triclinic HfMo6S8 (P1) was studied in DFT (r2SCAN), where its formation energy equals -0.96 eV atom⁻¹.

Within hybrid DFT (HSE06), monoclinic BiTa3O9 (Pc) is found to have a formation energy of -2.61 eV atom⁻¹.

Within DFT (r2SCAN), monoclinic Sr3MoO6 (P2_1/c) is found to have a formation energy of -2.86 eV atom⁻¹.

In experiments on WO2 (P21/c), the formation enthalpy is -570 kJ/mol (298 K). orthorhombic WO2 (Pmn2_1) was studied in hybrid DFT (HSE06), where its formation energy equals -1.83 eV atom⁻¹.

Within r2SCAN+rVV10, monoclinic ordered Mg0.75Cd0.25Sb (P2_1) is found to have a formation energy of -0.29 eV atom⁻¹.

Cu8ZnCoTa6O24 (R3) was studied in DFT (r2SCAN), where its formation energy equals -1.96 eV atom⁻¹.

Within DFT (r2SCAN), Fe4RuSi5 (P4/mmm) is found to have a formation energy of -0.31 eV atom⁻¹.

Within r2SCAN+U+rVV10, triclinic Cu(BF4)F (P-1) is found to have a formation energy of -2.56 eV atom⁻¹.